| compound | space group | case | theory | remark | result |
|---|---|---|---|---|---|
| TiSrLiH6 | F-43m | Pt atom occupying a Ti lattice site, 1 in 4 | r2SCAN meta-GGA | - | net spin moment of the cell 4 μB; largest spin moment on one atom 0.883 μB |
| NbTaLiNaO6 | R3 | Ca atom occupying a Na lattice site, 1 in 4 | GGA-PBEsol | doubtful | net spin moment of the cell 0.028 μB; largest spin moment on one atom 0.004 μB |
| InHF2 | P4/mmm | O atom occupying a F lattice site, 12.5% O | DFT-LDA | - | net spin moment of the cell 0.969 μB; largest spin moment on one atom 0.908 μB |
| alpha-gallium trifluoride | - | neutral vacant Ga site, 32-atom cell | DFT-LDA | - | net spin moment of the cell 3 μB; largest spin moment on one atom 0.365 μB |
| dipotassium sodium hexafluoroaluminate | Fm-3m | neutral vacant F site, 40-atom cell | r2SCAN meta-GGA | - | net spin moment of the cell 1 μB; largest spin moment on one atom 0.090 μB |
| Mn2CrO4 | C2/c | Cl substituting for O (next to 2 Cr and 2 Mn), 1 in 16 | DFT-LDA | - | net spin moment of the cell 9 μB; largest spin moment on one atom 4.594 μB |
| lanthanum yttrium oxide | P-3m1 | N atom occupying an O lattice site (next to 4 Y), 1 in 18 | DFT-LDA | - | net spin moment of the cell 1 μB; largest spin moment on one atom 0.499 μB |
| Pb3MgI8 | P2/m | neutral H interstitial, 24-atom cell | rSCAN | - | net spin moment of the cell 1 μB; largest spin moment on one atom 0.282 μB |
| VMoSeTe3 | P3m1 | neutral vacant vanadium site, 24-atom cell | rev-vdW-DF2 | doubtful | net spin moment of the cell 0.000 μB |
| STO | Amm2 | neutral vacant O site (5-fold site), 30-atom cell | GGA-PBE | doubtful | net spin moment of the cell 0.224 μB; largest spin moment on one atom 0.043 μB |
| t-zirconium dioxide | - | Cl atom occupying an O lattice site, 1 in 16 | GGA-PBE | doubtful: the run may have ended in a false, metastable or unconverged electronic or spin state | net spin moment of the cell 0.001 μB; largest spin moment on one atom 0.000 μB |
| ordered Ge0.875Si0.125 | P3m1 | P atom occupying a Si lattice site, 1 in 4 | PBEsol+U | doubtful | net spin moment of the cell 0.137 μB; largest spin moment on one atom 0.009 μB |
| SnZrHfSe6 | P3m1 | Bi atom occupying a Se lattice site (site 6 of 6), 1 in 24 | PBE+D3(BJ) | doubtful: the moment doesn't fit the electron count, so bands are partly filled on this k-mesh | net spin moment of the cell 0.713 μB; largest spin moment on one atom 0.118 μB |
| BiSbSeTe2 | - | As atom occupying a Te lattice site (site 2 of 4) in a sheet, 1 in 8 | PBE+D3(BJ) | doubtful | net spin moment of the cell 0.973 μB |
| PbLi4Se2I2 | P4/mmm | Te atom occupying an I lattice site (8-fold site), 1 in 8 | PBE+D3 | doubtful | net spin moment of the cell 0.007 μB; largest spin moment on one atom 0.001 μB |
| Al5GaN6 | P31m | C atom occupying a N lattice site (site 2 of 3), 16.7% C | AM05 | - | net spin moment of the cell 0.984 μB; largest spin moment on one atom 0.484 μB |
| nickel(II) bromide | R-3m | In atom occupying a Ni lattice site, 14.3% In | PBE+D3(BJ) | - | net spin moment of the cell 11 μB; largest spin moment on one atom 1.312 μB |
| rhombohedral BFO | - | Co atom occupying a Fe lattice site, 1 in 6 | GGA-PBE | - | net spin moment of the cell 0.998 μB; largest spin moment on one atom 3.697 μB |
| AlGaCu2S4 | I-4 | neutral vacant Cu site (site 1 of 2), under +2.25% of biaxial strain in the (001) plane, 32-atom cell | GGA-PBE | doubtful | net spin moment of the cell 0.919 μB |
| A-type yttria | - | N atom occupying an O lattice site (6-fold site), 11.1% N | LAK | - | net spin moment of the cell 1 μB; largest spin moment on one atom 0.576 μB |
| HfSiC2 | Cmc21 | neutral vacant C site (next to 3 Hf and 1 Si), under +1.5% of biaxial strain in the (10-10) plane (on the ordered crystal's own axes), 32-atom cell | GGA-PBEsol | doubtful: the moment doesn't fit the electron count, so bands are partly filled on this k-mesh | net spin moment of the cell 0.883 μB; largest spin moment on one atom 0.050 μB |
| GeBi4Te7 | P-3m1 | neutral Ge self-interstitial, 36-atom cell | rev-vdW-DF2 | - | net spin moment of the cell 0.049 μB; largest spin moment on one atom 0.003 μB |
| perovskite potassium magnesium trifluoride | Pm-3m | Sb atom occupying a Mg lattice site, 1 in 8 | GGA-PBE | - | net spin moment of the cell 1 μB; largest spin moment on one atom 0.298 μB |
| β-indium monoselenide | - | Pb atom occupying an In lattice site, 1 in 16 | HSE03 | doubtful | net spin moment of the cell 0.493 μB; largest spin moment on one atom 0.089 μB |